Simulation summary

Cu2ZnGeSe2S2 (space group C2) was studied in strained cells' levels (r²SCAN, without spin-orbit coupling), where its conduction-band deformation potential equals 6.0 eV.
Cl6 Mn1 Nb1 (space group R3̄, rhombohedral) was studied in r²SCAN+U, where its maximum local magnetic moment equals 4.46 μB and its μ_0M_s equals 0.00 T.
Within r2SCAN meta-GGA, Ag2 Mg1 Se4 Si1 (space group I4̄, tetragonal) is found to have a ΔH_f of -0.62 eV per atom.
Within r2SCAN meta-GGA, Sb1 Zr3(100) surface (space group I4̄, tetragonal) is found to have a surface energy σ of 1.64 J/m^2.
Within r2SCAN meta-GGA, B2 ScAg (space group Pm3̄m, cubic) is found to have a shear modulus μ of 34 GPa and an elastic modulus of 91 GPa.
Within HSE06 hybrid DFT, Ba2LaTaO6 (space group C2/m) is found to have a theoretical direct gap E_g^dir of 5.23 eV, a theoretical E_gap with SO coupling of 5.09 eV, a theoretical density of 7.12 g/cm³ and an energy above the lowest-energy combination of other phases of -14 meV/atom.
Within r2SCAN meta-GGA, Mo1 Ta2 (space group P4/nmm, tetragonal) is found to have a ΔH_f of -0.09 eV per atom.
half-Heusler TiPdSn was studied in r2SCAN meta-GGA, where its magnetic moment per atom equals 0.00 μB/atom.